Computed values

| formula | space group | system | method | remark | result |
|---|---|---|---|---|---|
| beta-silicon nitride | P6$_{3}$/m, no. 176 | H interstitial defect next to a substitutional C impurity at the Si site, net spin 1 μB at charge -2 and 0 μB at charge -3, in a metastable form at charge -2 | HISS | one charge is never the lowest (negative U) | mass-weighted displacement ΔQ between the charge states (-2/-3) 4.47 amu^½ Å; largest displacement of an atom between the charge states (-2/-3) 0.50 Å |
| monoclinic HfO2 | P21/c | Rh on Hf's site, net spin 1 μB at charge -2 and 0 μB at charge -3, in a metastable form at charge -2 | HSE06 | - | mass-weighted displacement ΔQ between the charge states (-2/-3) 2.77 amu^½ Å; largest displacement of an atom between the charge states (-2/-3) 0.21 Å |
| diamond cubic Si | Fd-3m | Cu on Si's site, net spin 0 μB at charge -1 and 1 μB at charge -2 | HSE06 | the spin is unsure | mass-weighted displacement ΔQ between the charge states (-1/-2) 1.39 amu^½ Å; largest displacement of an atom between the charge states (-1/-2) 0.08 Å |
| 4H-silicon carbide | P6$_{3}$mc, no. 186 | substitutional Pd impurity at the Si site, on the hexagonal site of Si, net spin 0 μB at charge +2 and 1 μB at charge +1 | HISS | - | mass-weighted displacement ΔQ between the charge states (+2/+1) 0.85 amu^½ Å; largest displacement of an atom between the charge states (+2/+1) 0.11 Å |